First-principles data

Crystal, Space group, System, Theory, Result
Hf3Se4Te2, "C2/m, no. 12", at a pressure of 1 GPa, rev-vdW-DF2, electronic density of states near the Fermi level (within about 0.2 eV) 0.166 states/eV per atom
Cu4CdSn, C2/m, -, DFT (r2SCAN), electronic density of states near the Fermi level (within about 0.2 eV) 0.249 states/eV per atom
Mg3LaSc2, P4/mmm, -, hybrid DFT (HSE06), electronic density of states near the Fermi level (within about 0.2 eV) 0.764 states/eV per atom
ordered Pd4Te0.5Se0.5, "C2, no. 5", +1% (001) biaxial strain, hybrid DFT (HSE06), electronic density of states near the Fermi level (within about 0.2 eV) 0.468 states/eV per atom
WMo2Si2C5, P3m1, -, LDA (VWN), electronic density of states near the Fermi level (within about 0.2 eV) 0.533 states/eV per atom
Ta3Ag, "Cmmm, no. 65", at a pressure of 8 GPa, optB88-vdW, electronic density of states near the Fermi level (within about 0.2 eV) 0.760 states/eV per atom; average electron speed at the Fermi level 4.231 10⁵ m/s
CrHf2Pd, Fm-3m, -, TASK, electronic density of states near the Fermi level (within about 0.2 eV) 0.505 states/eV per atom
Ti4FeRh, P4/mmm, -0.5% uniaxial strain along [110], MS-PBEl, "electronic density of states near the Fermi level (within about 0.2 eV) 0.776 states/eV per atom; strain energy per atom 0.383 meV atom⁻¹; σ (uniaxial, tension positive) -1.030 GPa"